{"compound": "Sc2WMoC3", "space_group": "Cm, no. 8", "method": "DFT (r2SCAN)", "states at Fermi level with spin-orbit coupling [per eV per atom]": 0.29}
{"compound": "FrEuPS4", "space_group": "P21/m, no. 11", "method": "r2SCAN+rVV10", "mean Bader charge (Fr) [e]": 0.85, "mean Bader charge (Eu) [e]": 1.52, "mean Bader charge (P) [e]": 1.58, "mean Bader charge (S) [e]": -0.99}
{"compound": "CsRbSrI4", "space_group": "I4mm, no. 107", "method": "r2SCAN+rVV10", "nearest neighbours (Sr–I) [Å]": 3.15, "nearest neighbours (Rb–I) [Å]": 3.60, "nearest neighbours (Cs–I) [Å]": 3.67}
{"compound": "SrGaSbO", "space_group": "P63mc, no. 186", "method": "DFT (r2SCAN)", "field gradient Vzz (Sr) [×10²¹ V/m²]": 7.95, "field gradient's asymmetry (Sr)": 0.00, "quadrupole coupling size (Sr) [MHz]": 58.7, "highest NQR line (Sr) [MHz]": 9.78, "field gradient Vzz (Ga) [×10²¹ V/m²]": -4.04, "field gradient's asymmetry (Ga)": 0.00}
{"compound": "Li4DyTm3S8", "space_group": "R-3m, no. 166", "method": "DFT (r2SCAN)", "mean Bader charge (Li) [e]": 0.91, "mean Bader charge (Dy) [e]": 1.94, "mean Bader charge (Tm) [e]": 1.97, "mean Bader charge (S) [e]": -1.44}
{"compound": "Mg14NiZn", "space_group": "P-6m2, no. 187", "method": "DFT (r2SCAN)", "mean Bader charge (Mg) [e]": 0.62, "mean Bader charge (Ni) [e]": -3.97, "mean Bader charge (Zn) [e]": -2.70}
{"compound": "Y2AsO", "space_group": "Pmmn, no. 59", "method": "DFT (r2SCAN)", "electrons per atom (filled shells, O 2p)": 4.9, "band centre from the Fermi level (filled shells, O 2p) [eV]": -5.67}
{"compound": "Na3Sc2PuTe6", "space_group": "C2/m, no. 12", "method": "r2SCAN+rVV10", "field gradient Vzz (Sc) [×10²¹ V/m²]": -0.23, "field gradient's asymmetry (Sc)": 0.45, "quadrupole coupling size (Sc) [MHz]": 1.25, "highest NQR line (Sc) [MHz]": 0.262}
{"compound": "TaNi6Zn", "space_group": "P-6m2", "method": "DFT (r2SCAN)", "calculated band gap with spin-orbit coupling [eV]": 0.00}
{"compound": "Na2Cd2TeO6", "space_group": "C2/m, no. 12", "method": "DFT (r2SCAN)", "elastic constant (C46) [GPa]": -6.3}
{"compound": "Ca3In2P4", "space_group": "C2/c", "method": "DFT (r2SCAN)", "mean Bader charge (Ca) [e]": 1.47, "mean Bader charge (In) [e]": 0.85, "mean Bader charge (P) [e]": -1.52}
{"compound": "Li2ZrSe3", "space_group": "C2/m, no. 12", "method": "DFT (r2SCAN)", "gap slope with pressure [meV/GPa]": -61.6, "calculated gap slope with log volume [eV]": 2.60, "calculated least direct gap slope with log volume [eV]": 2.56, "hydrostatic bulk modulus [GPa]": 42.1}
{"compound": "La3Ir4Al7", "space_group": "C2/m", "method": "DFT (r2SCAN)", "resistivity times mean free path along worst axis [×10⁻¹⁶ Ω m²]": 40.0}
{"compound": "BaAg2SiTe2Se2", "space_group": "C2, no. 5", "method": "r2SCAN+rVV10", "volume [Å³/atom]": 28.6}
{"compound": "Cs2PbTa6Cl18", "space_group": "R-3, no. 148", "method": "DFT (r2SCAN)", "calculated least direct gap with spin-orbit coupling [eV]": 1.44}
{"compound": "NiCu4Au5", "space_group": "P4/mmm", "method": "DFT (r2SCAN)", "colour CIELAB (L*)": 84, "colour CIELAB (a*)": 1, "colour CIELAB (b*)": 9, "colour CIELAB (C*)": 9}
{"compound": "Ba2Pd6SnAs", "space_group": "R-3m, no. 166", "method": "DFT (r2SCAN)", "mean interband ε2 from 800 to 2500 nm": 23}
{"compound": "LaMgGeBr", "space_group": "R-3m, no. 166", "method": "hybrid DFT (HSE06)", "calculated least direct gap [eV]": 1.55, "calculated band gap with spin-orbit coupling [eV]": 1.24}
{"compound": "Na3CeI4Br2", "space_group": "C2", "method": "r2SCAN+U", "mean Bader basin volume (Na) [Å³]": 10.3, "mean Bader basin volume (Ce) [Å³]": 22.0, "mean Bader basin volume (I) [Å³]": 55.9, "mean Bader basin volume (Br) [Å³]": 45.6}
{"compound": "SrRuZn3", "space_group": "C2/m", "method": "DFT (r2SCAN)", "mean Bader basin volume (Sr) [Å³]": 19.4, "mean Bader basin volume (Ru) [Å³]": 22.5, "mean Bader basin volume (Zn) [Å³]": 18.5}
{"compound": "Cu2GaAl", "space_group": "Pmmn, no. 59", "method": "DFT (r2SCAN)", "field gradient Vzz (Cu) [×10²¹ V/m²]": -0.67, "field gradient's asymmetry (Cu)": 0.40, "quadrupole coupling size (Cu) [MHz]": 3.56, "highest NQR line (Cu) [MHz]": 1.83, "field gradient Vzz (Ga) [×10²¹ V/m²]": -2.14, "field gradient's asymmetry (Ga)": 0.84}
{"compound": "LaBi3", "space_group": "I4/mmm, no. 139", "method": "r2SCAN+rVV10", "resistivity times mean free path along worst axis [×10⁻¹⁶ Ω m²]": 14.0}
{"compound": "BaSr6Ca5", "space_group": "Immm, no. 71", "method": "DFT (r2SCAN)", "mean Bader basin volume (Ba) [Å³]": 48.6, "mean Bader basin volume (Sr) [Å³]": 38.8, "mean Bader basin volume (Ca) [Å³]": 67.6}
{"compound": "Zr2Co3", "space_group": "Cmce, no. 64", "method": "DFT (r2SCAN)", "mean Bader charge (Zr) [e]": 1.42, "mean Bader charge (Co) [e]": -0.95}